Relaxed structures from a DFT study of these cases:
- an O vacancy with added H and F near the interface of SiO2 on the polar faces of 4H-SiC
- an O vacancy near the interface of SiO2 on the polar faces of 4H-SiC

They can include metastable forms and reference structures, such as a clean host or a free molecule. Learned potentials proposed many of the starting structures, and made any amorphous part.

A periodic cell (C91FH9O62Si120, charge +1, net moment 1 μB), relaxed in HSE06:
283
Lattice="11.0972 0 0 -0.4268 11.089 0 -0.8096 0.6209 25.9901" pbc="T T T"
C 4.059 4.634 0.51
C 3.169 7.623 0.633
C 7.965 1.044 0.738
C 4.933 1.635 0.658
C 0.97 5.299 0.729
C 6.156 6.862 0.707
C 8.274 9.03 0.707
C 10.852 0.112 0.775
C 1.888 2.38 0.768
C 10.015 3.051 0.799
C 7.034 3.889 0.783
C 9.184 6.066 0.813
C 0.183 8.288 0.811
C 5.306 9.817 0.788
C 2.319 10.559 0.767
Si 3.627 2.898 1.242
Si 2.752 5.851 1.177
Si 5.737 5.128 1.297
Si 4.877 8.085 1.337
Si 1.896 8.817 1.35
Si 7.035 10.325 1.279
Si 1.461 0.66 1.388
Si 6.599 2.175 1.356
Si 0.609 3.578 1.393
Si 8.738 4.318 1.398
Si -0.225 6.583 1.442
Si 7.854 7.32 1.354
Si 9.983 9.498 1.383
Si 4.035 11.042 1.368
Si 9.634 1.363 1.506
C 2.753 5.841 3.126
C 6.597 2.149 3.24
C 3.623 2.897 3.166
C 5.73 5.109 3.196
C 7.878 7.317 3.235
C 4.88 8.07 3.219
C 1.908 8.803 3.235
C 7.037 10.311 3.194
C 4.038 11.034 3.245
C 1.472 0.666 3.265
C 9.605 1.386 3.339
C 0.622 3.607 3.268
C 8.738 4.355 3.268
C -0.219 6.57 3.293
C 10.002 9.519 3.263
Si 5.313 3.385 3.841
Si 2.344 4.125 3.82
Si 4.451 6.339 3.82
Si 6.595 8.57 3.833
Si 6.174 0.427 3.861
Si 3.188 1.177 3.856
Si 0.215 1.894 3.921
Si 8.302 2.631 3.891
Si 10.448 4.842 3.892
Si 7.44 5.593 3.852
Si 1.5 7.07 3.85
Si 9.584 7.802 3.888
Si 3.61 9.305 3.864
Si 0.622 10.024 3.88
Si 8.729 10.748 3.899
C 5.317 3.379 5.741
C 2.348 4.125 5.73
C 7.446 5.593 5.743
C 4.458 6.34 5.723
C 1.499 7.072 5.746
C 6.595 8.563 5.732
C 6.175 0.414 5.752
C 3.189 1.171 5.758
C 0.207 1.895 5.794
C 8.302 2.629 5.77
C 10.448 4.847 5.77
C 9.589 7.805 5.769
C 3.612 9.302 5.758
C 0.627 10.028 5.773
C 8.729 10.752 5.779
Si 1.488 0.666 6.397
Si 9.586 1.393 6.378
Si 6.59 2.135 6.37
Si 3.617 2.893 6.377
Si 0.646 3.627 6.374
Si 8.732 4.359 6.366
Si 5.734 5.109 6.352
Si 2.768 5.842 6.375
Si -0.211 6.577 6.365
Si 7.869 7.324 6.354
Si 4.89 8.063 6.361
Si 1.913 8.796 6.383
Si 10.017 9.53 6.393
Si 7.02 10.274 6.389
Si 4.042 11.024 6.383
C 8.738 4.356 8.245
C 5.732 5.111 8.237
C -0.205 6.582 8.243
C 7.868 7.33 8.231
C 1.488 0.669 8.29
C 9.588 1.389 8.251
C 6.588 2.126 8.254
C 3.617 2.888 8.276
C 0.651 3.628 8.255
C 2.765 5.841 8.276
C 4.893 8.06 8.257
C 1.915 8.797 8.277
C 10.022 9.535 8.278
C 7.022 10.277 8.282
C 4.042 11.02 8.282
Si 10.046 3.105 8.838
Si 6.999 3.858 8.826
Si 9.169 6.114 8.816
Si 7.885 0.917 8.9
Si 4.886 1.655 8.921
Si 1.916 2.4 8.912
Si 4.041 4.609 8.905
Si 1.059 5.346 8.9
Si 6.171 6.83 8.879
Si 3.196 7.565 8.905
Si 0.207 8.3 8.893
Si 8.308 9.041 8.889
Si 5.315 9.778 8.906
Si 2.34 10.522 8.909
Si -0.654 11.265 8.901
C 10.059 3.092 10.703
C 6.991 3.845 10.676
C 9.17 6.118 10.667
C 7.899 0.921 10.807
C 4.874 1.665 10.847
C 1.913 2.409 10.827
C 4.046 4.613 10.819
C 1.058 5.342 10.813
C 6.174 6.826 10.781
C 3.2 7.566 10.816
C 0.206 8.294 10.788
C 8.312 9.037 10.779
C 5.317 9.766 10.81
C 2.343 10.525 10.802
C -0.652 11.273 10.804
Si 8.736 4.351 11.081
Si 1.49 0.673 11.396
Si 9.596 1.424 11.435
Si 6.609 2.146 11.429
Si 0.607 3.623 11.438
Si 5.784 5.088 11.377
Si 2.769 5.844 11.439
Si -0.252 6.561 11.384
Si 7.892 7.298 11.374
Si 4.908 8.053 11.45
Si 1.91 8.799 11.405
Si 10.022 9.537 11.383
Si 7.029 10.277 11.405
Si 3.607 2.907 11.469
Si 4.06 11.006 11.46
C 8.75 4.339 12.808
C 1.491 0.679 13.291
C 5.826 5.083 13.269
C 2.789 5.856 13.349
C -0.28 6.532 13.291
C 7.909 7.263 13.279
C 1.887 8.789 13.29
C 10.031 9.555 13.264
C 7.075 10.228 13.301
C 9.588 1.447 13.425
C 6.648 2.216 13.386
C 0.569 3.627 13.397
C 4.922 8.052 13.405
C 3.991 10.96 13.436
Si 6.195 0.421 13.462
C 3.592 2.924 13.461
Si 10.201 4.798 13.833
Si 7.65 5.434 13.784
Si 9.6 7.81 13.843
Si 3.179 1.16 13.886
Si 8.376 2.89 13.869
Si 4.557 6.294 13.913
Si 1.423 7.064 13.882
Si 0.627 10.03 13.865
Si 8.744 10.766 13.927
Si 0.219 1.884 13.966
Si 5.363 3.423 13.953
Si 2.243 4.203 14.026
Si 6.671 8.509 13.952
Si 3.555 9.193 14.038
C 8.74 4.41 15.13
H 1.268 7.139 15.33
O 4.77 6.149 15.549
O 9.533 7.946 15.478
O 0.684 10.209 15.526
O 0.424 1.673 15.647
O 5.471 3.604 15.597
O 1.98 4.471 15.648
O 6.972 8.569 15.59
O 8.73 10.51 15.564
O 2.938 1.064 15.671
O 3.321 8.947 15.668
F 5.945 0.419 15.756
Si 8.471 8.994 16.122
H 8.729 4.458 16.215
Si 1.397 0.518 16.263
H 3.628 1.297 16.352
Si 5.153 4.903 16.514
H 10.31 1.886 17.034
Si 2.367 5.129 17.085
O 2.408 6.743 17.092
Si 3.048 8.232 17.114
Si 6.144 0.741 17.307
O 7.331 1.787 17.416
O 3.843 4.552 17.398
O 4.714 1.468 17.669
O 6.231 5.257 17.657
O 8.693 8.937 17.697
O 4.498 8.157 17.813
O 1.191 11.49 17.839
O 9.933 1.55 17.854
O 5.956 10.404 17.98
O 2.062 9.107 18.061
O 1.467 4.578 18.309
Si 8.568 2.166 18.413
O 8.683 3.778 18.533
O 8.892 6.475 18.734
Si 5.504 9.012 18.717
Si 8.349 7.985 18.953
Si 1.437 10.294 18.965
Si 4.452 2.214 19.142
O 6.738 8.056 19.084
Si 5.823 5.01 19.245
O 2.904 2.585 19.294
O 5.423 3.446 19.38
Si 8.642 5.073 19.516
O 0.019 10.003 19.647
Si 1.815 3.726 19.656
H 4.762 5.892 19.719
O 8.187 1.43 19.79
O 7.155 5.192 20.14
O 4.763 9.464 20.059
O 4.956 1.082 20.156
O 0.455 3.032 20.177
O 2.459 10.661 20.18
O 9.005 8.602 20.274
O 9.725 4.864 20.683
Si 4.011 10.737 20.688
Si 10.062 9.679 20.837
O 2.4 4.656 20.864
Si 8.664 1.158 21.308
Si -0.558 3.615 21.319
O 9.242 10.977 21.335
O 9.509 2.467 21.751
O 1.042 6.695 21.758
O -0.245 9.004 22.069
O 7.323 0.937 22.198
Si 1.642 5.249 22.183
O 4.48 10.741 22.224
O 0.4 4.219 22.491
Si 0.192 7.628 22.774
Si 5.613 11.543 23.086
O 9.969 6.788 23.223
O 2.533 5.499 23.503
O 5.232 1.589 23.86
O 1.151 7.917 24.045
O 8.838 4.456 24.12
O 4.099 3.701 24.231
O 9.764 2.031 24.333
O 5.07 5.994 24.318
O 3.936 8.187 24.278
O 6.676 8.245 24.295
O 2.378 10.114 24.342
O 8.702 10.386 24.349
O 6.156 10.64 24.287
O -0.002 11.244 24.348
O 2.629 1.576 24.375
Si 9.589 5.873 24.495
Si 3.675 5.177 24.616
Si 4.072 2.211 24.771
Si 5.317 7.514 24.832
Si 2.442 8.563 24.778
Si 7.312 9.672 24.846
Si 1.498 11.319 24.918
Si 9.633 11.629 24.907
Si 8.803 3.119 25.068
O -0.097 5.671 25.307
O 7.457 2.135 25.352
O 8.548 6.756 25.371
H 0.997 3.009 25.664
H 6.257 4.498 25.679
H -0.645 8.864 25.707
H 4.466 10.448 25.686

A periodic cell (C91FH9O62Si120), relaxed in HSE06:
283
Lattice="11.0972 0 0 -0.4268 11.089 0 -0.8096 0.6209 25.9901" pbc="T T T"
C 4.066 4.632 0.503
C 4.946 1.629 0.646
C 3.174 7.623 0.637
C 7.973 1.047 0.739
C 0.977 5.299 0.735
C 6.161 6.861 0.711
C 8.278 9.031 0.71
C 10.862 0.104 0.795
C 1.893 2.377 0.771
C 10.02 3.052 0.812
C 7.039 3.889 0.789
C 9.19 6.067 0.817
C 0.189 8.286 0.818
C 5.316 9.815 0.785
C 2.328 10.559 0.773
Si 3.636 2.893 1.233
Si 2.759 5.849 1.177
Si 5.741 5.127 1.299
Si 4.882 8.085 1.338
Si 7.042 10.326 1.279
Si 1.469 0.658 1.397
Si 6.604 2.174 1.358
Si 0.614 3.576 1.397
Si 8.742 4.319 1.404
Si -0.22 6.581 1.448
Si 7.859 7.321 1.357
Si 1.901 8.816 1.354
Si 9.987 9.493 1.393
Si 4.045 11.041 1.367
Si 9.642 1.361 1.512
C 2.756 5.839 3.128
C 6.599 2.148 3.242
C 3.627 2.894 3.163
C 5.731 5.108 3.198
C 7.879 7.316 3.238
C 4.882 8.07 3.22
C 1.91 8.801 3.239
C 7.039 10.31 3.196
C 4.042 11.033 3.245
C 1.475 0.664 3.272
C 9.606 1.383 3.343
C 0.625 3.605 3.272
C 8.739 4.354 3.273
C -0.217 6.567 3.299
C 10.003 9.515 3.271
Si 5.314 3.383 3.844
Si 2.348 4.121 3.823
Si 4.452 6.338 3.824
Si 6.596 8.569 3.837
Si 6.176 0.425 3.864
Si 3.192 1.175 3.859
Si 0.216 1.891 3.927
Si 8.302 2.629 3.894
Si 10.45 4.839 3.897
Si 7.44 5.591 3.857
Si 1.502 7.067 3.855
Si 9.584 7.798 3.894
Si 3.611 9.304 3.867
Si 0.623 10.021 3.886
Si 8.73 10.745 3.905
C 5.315 3.376 5.743
C 2.348 4.12 5.733
C 7.443 5.591 5.746
C 4.455 6.339 5.727
C 1.497 7.067 5.748
C 6.592 8.561 5.735
C 6.173 0.412 5.754
C 3.188 1.168 5.76
C 0.204 1.891 5.798
C 8.299 2.626 5.772
C 10.446 4.843 5.773
C 9.586 7.801 5.773
C 3.61 9.299 5.76
C 0.624 10.023 5.777
C 8.726 10.748 5.782
Si 1.485 0.662 6.402
Si 9.581 1.389 6.384
Si 6.587 2.132 6.375
Si 3.616 2.888 6.385
Si 0.644 3.623 6.38
Si 8.729 4.356 6.371
Si 5.73 5.107 6.358
Si 2.765 5.838 6.381
Si -0.213 6.573 6.37
Si 7.865 7.322 6.361
Si 4.887 8.061 6.369
Si 1.91 8.792 6.388
Si 10.013 9.525 6.399
Si 7.017 10.272 6.395
Si 4.04 11.021 6.389
C 8.731 4.353 8.246
C 5.725 5.107 8.239
C -0.211 6.577 8.244
C 7.861 7.327 8.235
C 1.481 0.664 8.29
C 9.578 1.385 8.254
C 6.581 2.121 8.256
C 3.614 2.88 8.282
C 0.646 3.623 8.255
C 2.76 5.836 8.277
C 4.887 8.058 8.262
C 1.908 8.791 8.277
C 10.013 9.529 8.28
C 7.014 10.274 8.285
C 4.036 11.015 8.283
Si 10.04 3.1 8.843
Si 6.99 3.854 8.829
Si 9.163 6.11 8.82
Si 7.874 0.913 8.91
Si 4.882 1.646 8.935
Si 1.911 2.395 8.919
Si 4.034 4.603 8.915
Si 1.053 5.342 8.908
Si 6.163 6.826 8.887
Si 3.189 7.559 8.913
Si 0.199 8.295 8.899
Si 8.298 9.039 8.898
Si 5.308 9.777 8.918
Si 2.333 10.517 8.911
Si -0.663 11.26 8.904
C 10.048 3.086 10.7
C 6.979 3.845 10.677
C 9.16 6.114 10.666
C 7.875 0.917 10.816
C 1.905 2.403 10.821
C 4.035 4.602 10.82
C 1.048 5.337 10.814
C 6.163 6.823 10.783
C 3.191 7.56 10.816
C 0.193 8.288 10.787
C 8.296 9.036 10.789
C 5.307 9.775 10.821
C 2.328 10.516 10.797
C -0.669 11.266 10.794
C 4.877 1.643 10.862
Si 8.729 4.348 11.084
Si 1.473 0.667 11.398
Si 9.584 1.418 11.445
Si 6.603 2.163 11.435
Si 0.599 3.614 11.443
Si 5.767 5.086 11.389
Si 2.761 5.836 11.45
Si -0.263 6.555 11.394
Si 7.881 7.29 11.383
Si 1.896 8.792 11.413
Si 10.012 9.534 11.392
Si 7.022 10.269 11.422
Si 3.596 2.894 11.496
Si 4.896 8.05 11.463
Si 4.02 10.99 11.474
C 8.732 4.33 12.807
C 1.479 0.666 13.252
C 5.811 5.071 13.271
C -0.296 6.525 13.294
C 7.896 7.258 13.277
C 1.876 8.79 13.285
C 10.013 9.547 13.261
C 7.023 10.265 13.305
C 9.579 1.443 13.418
C 6.615 2.177 13.362
C 0.553 3.615 13.384
C 2.776 5.85 13.352
C 4.91 8.042 13.405
C 4.021 10.971 13.405
C 3.572 2.913 13.455
Si 10.187 4.782 13.833
Si 7.632 5.426 13.787
Si 6.183 0.424 13.894
Si 8.353 2.872 13.863
Si 4.545 6.283 13.929
Si 1.412 7.065 13.883
Si 9.586 7.808 13.856
Si 6.655 8.512 13.947
Si 0.614 10.037 13.876
Si 8.727 10.765 13.922
Si 3.159 1.139 13.963
Si 0.227 1.862 13.965
Si 5.335 3.404 13.962
Si 2.227 4.187 14.026
Si 3.549 9.202 14.038
C 8.715 4.395 15.124
H 1.238 7.151 15.325
F 6.169 0.479 15.485
O 9.513 7.948 15.487
O 0.665 10.207 15.518
O 8.72 10.506 15.549
O 2.959 1.009 15.592
O 0.449 1.653 15.617
O 5.466 3.605 15.594
O 1.923 4.476 15.632
O 4.763 6.132 15.558
O 6.969 8.548 15.572
O 3.308 8.928 15.655
Si 8.449 9.006 16.129
Si 1.53 0.531 16.215
H 8.7 4.441 16.208
Si 5.109 4.872 16.533
H 10.446 1.932 16.895
O 2.362 6.744 17.043
Si 2.308 5.134 17.069
Si 3.007 8.227 17.104
O 3.777 4.551 17.391
O 7.489 1.751 17.498
O 6.169 5.202 17.699
O 8.665 8.97 17.705
O 5.952 10.3 17.66
O 10.139 1.806 17.801
O 4.436 8.106 17.834
O 1.202 11.469 17.815
O 4.869 1.48 17.994
Si 6.347 0.776 18.123
O 2.005 9.071 18.056
O 1.369 4.655 18.295
Si 8.746 2.306 18.375
O 8.717 3.929 18.492
Si 5.47 9.063 18.598
O 8.877 6.577 18.826
Si 1.402 10.287 18.937
Si 8.29 8.074 18.991
O 6.677 8.111 19.089
O 2.767 2.647 19.206
Si 4.33 2.291 19.302
Si 5.753 5.067 19.299
H 6.595 0.695 19.549
Si 8.609 5.15 19.547
O 5.238 3.571 19.603
Si 1.718 3.782 19.626
O -0.036 10.019 19.617
H 4.758 6.051 19.71
O 8.557 1.651 19.83
O 4.752 9.727 19.869
O 0.366 3.12 20.211
O 7.115 5.231 20.154
O 2.378 10.569 20.219
O 8.899 8.748 20.312
O 4.532 1.307 20.563
Si 3.918 10.801 20.723
O 2.356 4.692 20.836
O 9.642 4.918 20.762
Si 10.048 9.744 20.846
Si 8.758 1.253 21.362
Si -0.599 3.696 21.388
O 9.32 11.062 21.432
O 1.065 6.747 21.766
O 9.531 2.55 21.951
O 7.338 0.969 22.13
O -0.259 9.021 22.058
Si 1.652 5.291 22.172
O 4.561 10.609 22.206
O 0.395 4.304 22.531
Si 0.191 7.661 22.77
Si 5.638 11.524 23.023
O 9.977 6.809 23.233
O 2.571 5.514 23.484
O 5.216 1.55 23.804
O 8.847 4.466 24.139
O 1.142 7.947 24.054
O 4.133 3.699 24.232
O 5.096 5.994 24.325
O 3.935 8.175 24.286
O 6.675 8.26 24.303
O 6.214 10.68 24.264
O 2.633 1.587 24.382
O 9.783 2.03 24.395
O 2.404 10.125 24.355
O 8.737 10.369 24.372
O 0.014 11.242 24.36
Si 9.602 5.885 24.496
Si 3.697 5.175 24.604
Si 4.095 2.198 24.744
Si 5.324 7.517 24.836
Si 2.446 8.569 24.78
Si 7.326 9.683 24.844
Si 1.513 11.326 24.923
Si 9.652 11.62 24.928
Si 8.805 3.127 25.082
O -0.087 5.677 25.313
O 7.444 2.16 25.355
O 8.559 6.766 25.376
H 0.996 3.002 25.668
H 6.262 4.497 25.686
H -0.643 8.862 25.715
H 4.478 10.449 25.682
